{"compound": "GaAl₂BAs₄", "space_group": "Pmm2", "system": "Ge replacing Ga (GeGa), 1 in every 4 substituted", "method": "HSE", "remark": "doubtful: it includes the strain energy of another functional's geometry", "substitution energy E_sub [eV]": 1.71}
{"compound": "Ag₃AsS₄ (silver thioarsenate)", "space_group": "Pmn2₁", "system": "Te replacing S (TeS) (site 1 of 3), 1 in every 16 substituted", "method": "HSE", "substitution energy E_sub [eV]": 0.47}
{"compound": "nickel orthosilicate spinel", "system": "Ag replacing Ni (AgNi), 1 in every 8 substituted", "method": "r2SCAN+rVV10", "remark": "doubtful: it includes the strain energy of another functional's geometry", "substitution energy E_sub [eV]": 3.55}
{"compound": "1T-titanium ditelluride", "system": "Bi replacing Te (BiTe), 1 in every 18 substituted", "method": "r2SCAN+D3(BJ)", "substitution energy E_sub [eV]": 1.33}
{"compound": "Sn₂GeSi₉", "space_group": "P1", "system": "P replacing Sn (PSn) (next to 2 Ge and 2 Si), 1 in every 4 substituted", "method": "r²SCAN", "remark": "doubtful", "substitution energy E_sub [eV]": 0.00}
{"compound": "LiGaSi₂O₆ clinopyroxene", "space_group": "C2/c", "system": "Ge replacing Si (GeSi), 1 in every 8 substituted", "method": "SOGGA", "remark": "doubtful: it includes the strain energy of another functional's geometry", "substitution energy E_sub [eV]": 3.48}
{"compound": "In₂Ga₃AlN₆", "space_group": "R3", "system": "C replacing N (CN) (site 4 of 4), 1 in every 12 substituted", "method": "HSE", "remark": "doubtful: it includes the strain energy of another functional's geometry", "substitution energy E_sub [eV]": 3.56}
{"compound": "La3Pd4Ge4", "space_group": "C2/m", "system": "Ga substituting for Ge (5-fold site), 1 in 12", "method": "HSE", "remark": "doubtful: it includes the strain energy of another functional's geometry", "substitution energy E_sub [eV]": 0.07}
{"compound": "Zn₂Mo₃O₈", "space_group": "P6₃mc", "system": "As replacing O (AsO) (next to 2 Mo and 1 Zn), 1 in every 16 substituted", "method": "r2SCAN+D3(BJ)", "remark": "doubtful: the reference from which the result counts may be unsound", "substitution energy E_sub [eV]": 5.50}
{"compound": "PdIn", "space_group": "Pm3̄m", "system": "Cr replacing Pd (CrPd), 1 in every 16 substituted", "method": "AM05", "remark": "doubtful: it includes the strain energy of another functional's geometry", "substitution energy E_sub [eV]": 2.21}
{"compound": "ScMo3Fe8", "space_group": "P3m1", "system": "Ti substituting for Mo (next to 12 Fe and 4 Mo), 1 in 9", "method": "r²SCAN", "remark": "doubtful", "substitution energy E_sub [eV]": -0.74}
{"compound": "CrSnO₂", "space_group": "P6₃/mmc", "system": "Cu replacing Cr (CuCr), 1 in every 8 substituted", "method": "vdW-DF2", "remark": "doubtful: it includes the strain energy of another functional's geometry", "substitution energy E_sub [eV]": 3.62}